{"formula": "interstitial B at the Σ11 (113)[1-10] symmetric tilt grain boundary in fluorite CoSi2", "case": "areal solute density 2.13 atoms/nm²", "xc": "DFT-r2SCAN", "minimum B-Co distance [Å]": 2.05, "minimum B-Si distance [Å]": 2.08, "change in grain boundary normal expansion with respect to the clean boundary [Å]": 0.14}